α-cristobalite SiO2(101) slab bearing 4.9 single silanols (≡Si-OH) per square nanometer of surface, band of the Hf-O stretch of OH bonded to Hf (mixed with the bend of OH bonded to Hf; the 2nd highest in wavenumber of 3 such; one mode per cell) at the reacting site before the step Hf-O-H* + ZrCl4 → Hf-O-ZrCl3* + HCl (earlier: HfCl4 binds at O-H and loses Cl as HCl, then H2O replaces the grafted group's Cl with OH, releasing HCl (three times)), 1.6 nm² cell
functional: r2SCAN+rVV10
mean length of the stretching bonds: 1.984 Å
Cartesian force constant between the bond's two atoms (along the bond): 17.5 eV/Å²

H-terminated Si(100)-(2×1) (one H per dimer atom), band of the Si-Cl stretch of Cl bonded to Si (mixed with the Si-Si stretch of Si bonded to three Cl and Si; one mode per cell) at the reacting site after the step Si-H* + SiCl4 → Si-SiCl3* + HCl, 1.2 nm² cell
functional: r2SCAN+rVV10
remark: the product may have lower forms
mean length of the stretching bonds: 2.052 Å
Cartesian force constant between the bond's two atoms (along the bond): 14.2 eV/Å²
share of the named motion in the band: 50 %